Computed values

## 10^19.15 cm⁻³ B-doped silicon grown at a temperature of 1200 °C
HSE (25% exact exchange in Si, 33% in Ge) defect energies in mass action results
log10 of the holes per cm³: 19.15
log10 of the solubility per cm³: 19.68
supersaturation: -0.230 eV